Simulation summary

## intermetallic Zr₅Ti (P6̄2m, No. 189)
r2SCAN results
shear modulus: 41.7 GPa
Young's modulus: 109 GPa
Poisson ratio: 0.31
density: 6.21 g/cm³
hydrostatic bulk modulus: 97.1 GPa
universal anisotropy index: 0.05

## intermetallic SrMg₂Al (Cmcm, No. 63)
r2SCAN results
shear modulus: 23.6 GPa
Young's modulus: 57.2 GPa
Poisson ratio: 0.21
density: 2.46 g/cm³
hydrostatic bulk modulus: 32.0 GPa
universal anisotropy index: 0.83

## Hf₄C₂O (C2/m, No. 12)
r2SCAN results
shear modulus: 121 GPa
Young's modulus: 301 GPa
Poisson ratio: 0.24
density: 12.9 g/cm³
hydrostatic bulk modulus: 192 GPa
universal anisotropy index: 0.58

## copper aluminum tin selenide CuAlSnSe₄ (I4̄, No. 82)
r2SCAN+rVV10 results
shear modulus: 23.9 GPa
Young's modulus: 60.3 GPa
Poisson ratio: 0.26
density: 5.07 g/cm³
hydrostatic bulk modulus: 42.4 GPa
universal anisotropy index: 0.85

## SnZnAg₂TeS₃ (Cm, No. 8)
r2SCAN+rVV10 results
shear modulus: 16.1 GPa
Young's modulus: 44.2 GPa
Poisson ratio: 0.37
density: 5.30 g/cm³
hydrostatic bulk modulus: 57.7 GPa
universal anisotropy index: 1.3

## ZrTi5Co4 (P4/mmm)
r2SCAN results
shear modulus: 74.7 GPa
Young's modulus: 190 GPa
Poisson ratio: 0.27
density: 6.43 g/cm³
hydrostatic bulk modulus: 139 GPa
universal anisotropy index: 0.13

## Ca3ZnGe3 (C2/m)
r2SCAN results
shear modulus: 40.2 GPa
Young's modulus: 96.7 GPa
Poisson ratio: 0.20
density: 4.19 g/cm³
hydrostatic bulk modulus: 54.3 GPa
universal anisotropy index: 0.11

## intermetallic MgHfIrIn (P4mm, No. 99)
r2SCAN results
shear modulus: 53.4 GPa
Young's modulus: 133 GPa
Poisson ratio: 0.25
density: 11.2 g/cm³
hydrostatic bulk modulus: 83.0 GPa
universal anisotropy index: 1.1

## intermetallic V₃RuRh₄ (Amm2, No. 38)
r2SCAN results
shear modulus: 113 GPa
Young's modulus: 294 GPa
Poisson ratio: 0.31
density: 10.2 g/cm³
hydrostatic bulk modulus: 255 GPa
universal anisotropy index: 0.37

## intermetallic Sr₂AuAl₇ (P4mm, No. 99)
r2SCAN results
shear modulus: 40.2 GPa
Young's modulus: 100 GPa
Poisson ratio: 0.25
density: 4.30 g/cm³
hydrostatic bulk modulus: 66.1 GPa
universal anisotropy index: 0.19

## C₅H₇ClNO₄PZn (P2₁/c, No. 14)
r2SCAN+rVV10 results
shear modulus: 8.7 GPa
Young's modulus: 23.0 GPa
Poisson ratio: 0.32
density: 2.15 g/cm³
hydrostatic bulk modulus: 19.4 GPa
universal anisotropy index: 1.2

## scandium indium antimonide Sc₅In₂Sb (I4/mcm, No. 140)
r2SCAN results
shear modulus: 36.5 GPa
Young's modulus: 93.2 GPa
Poisson ratio: 0.28
density: 5.11 g/cm³
hydrostatic bulk modulus: 67.9 GPa
universal anisotropy index: 2.9